Simulation summary

Si(100)-(2×1), with one F on each dimer atom, etch step (*Si)2CF2 → the surface without it + CF2(g) (CF2 leaving; once the site has reacted with 1 F2; C in place of the reacting Si atom), 1.18 nm² cell by r²SCAN+rVV10 => change in the cell's outward dipole (after the step, with any gaseous product gone, from the surface before the step) 0.09 e Å
a-Ta₂O₅ surface with OH coverage of 4.7 nm⁻², etch step *Ta + *OH + HF(g) + H2O(g) → *Ta-F + H2O(g) + H2O(g) (HF turning OH into H2O, with H2O as the proton's relay), at a site with one Ta that starts bonded to O at 1.88, O at 1.89, O at 1.90, O at 1.91 and O at 2.05 Å, 1.27 nm² cell by r²SCAN+rVV10 (remark: one patch of a glass that a learned potential made; the saddle may be that of another motion; the surface is metastable, as it has a lower form) => change in the cell's outward dipole (at the transition state, from the surface before the step) -0.20 e Å
α-cristobalite SiO₂ (101) slab, NH₂ coverage 4.9 nm⁻², etch step (*O)3SiF + HF(g) → (*O)2SiF2 + *OH (HF breaking the Si-O back bond), 1.63 nm² surface cell by r²SCAN+rVV10 (remark: the surface is metastable, as it has a lower form) => change in the cell's outward dipole (with the products adsorbed, from the surface before the step) 0.00 e Å
Ge(111), with one H on each top Ge atom, etch step (*Ge)SiH2F → *GeH + SiHF(g) (SiHF leaving), 1.25 nm² cell by r²SCAN+rVV10 => change in the cell's outward dipole (after the step, with any gaseous product gone, from the surface before the step) 0.07 e Å
(2×1)-reconstructed Si₀.₅Ge₀.₅(100) surface with each dimer atom terminated by one chlorine atom, etch step (*Ge)GeCl3 + H(g) → *Ge• + GeHCl3(g) (H• breaking the last Ge-Ge back bond; once the site has reacted with 2 Cl2), at a site with one Ge that starts bonded to Cl at 2.17, Cl at 2.17, Cl at 2.19 and Ge at 2.57 Å, whose 2.57 Å bond breaks, 1.22 nm² cell by r²SCAN+rVV10 (remark: includes the strain of a crowded layer; may include the relief of strain in an etched pit; one random arrangement of the alloy) => change in the cell's outward dipole (after the step, with any gaseous product gone, from the surface before the step) 0.20 e Å
β-Si₃N₄(101̄0) surface with 4.5 NH₂ groups and 4.5 NH groups per nm², etch step (*N)3Si(NH2) + HF(g) → (*N)2SiF(NH2) + *NH (HF breaking the Si-N back bond), 1.32 nm² surface cell by r²SCAN+rVV10 => change in the cell's outward dipole (with the products adsorbed, from the surface before the step) -0.12 e Å
1 ML H on diamond(111), i.e. one H atom per top-layer C atom, etch step (*C)3CH + HF(g) → (*C)3CF + H2(g) (HF replacing H), 0.88 nm² surface cell by r²SCAN+rVV10 => change in the cell's outward dipole (at the transition state, from the surface before the step) -0.91 e Å, change in the cell's outward dipole (after the step, with any gaseous product gone, from the surface before the step) -0.15 e Å
hydroxylated α-Al2O3(0001), with 5.1 terminal OH and 5.1 bridging OH per nm², reaction O-H* + AlCl3 → O-AlCl2* + HCl (first ligand exchange), 1.37 nm² cell by r²SCAN+rVV10 => change in the cell's outward dipole (after the step, with any gaseous product gone, from the surface before the step) -0.02 e Å